{"formula": "decomposition of surface-bound NH3 to surface-bound NH2 and hydrogen adatom on Ir(100)", "xc": "rev-vdW-DF2", "N-H bond length in the transition state (breaking bond) [Å]": 1.37, "abs(ν_imag) at the TS, rigid slab [cm^-1]": 1116, "q_ads(TS), net Bader charge [e]": 0.04, "ZPE correction to the forward barrier [eV]": -0.17}